DFT results

At the r2SCAN+rVV10 level, SiH3Me adsorbed on α-cristobalite SiO2(101) with 4.9 single silanols per nm² (non-dissociative adsorption, θ = 0.61 nm⁻²) (remark: this method missed its lab check) shows an adsorption energy (negative if bound) of -0.32 eV.